Computed values

Crystal; Symmetry; Theory; Energy separation between the two highest valence bands [eV]
SrCaSn2S4; #10; r²SCAN+rVV10; 0.66
KNaTl2O2; #8; r²SCAN; 0.89
AgAl11O17; Cmcm; r²SCAN; 0.00
Pb(AsF6)2; #115; r²SCAN+rVV10; 0.38
Ba2Cu2ThSe5; #12; r²SCAN+rVV10; 0.01
FrTlS4; #1; r²SCAN+rVV10; 0.28
CsTl3Br8; #164; r²SCAN+rVV10; 0.07
LiAc3B2O8; P-3m1; r²SCAN; 0.24
C12H12BrPS; P-1; r²SCAN+rVV10; 0.00
C12H9Cl3INO; P-1; r²SCAN+rVV10; 0.17
Ca6Sn2O; Fm-3m; r²SCAN; 0.09
K2MoO3S; #12; r²SCAN; 0.22
RbBiMgTe3; #11; r²SCAN+rVV10; 0.19
BiGaZrO5; C2/c; r²SCAN; 0.47
NaLiCa2F6; #146; r²SCAN; 0.00
Ba2HfO4; #55; r²SCAN; 0.00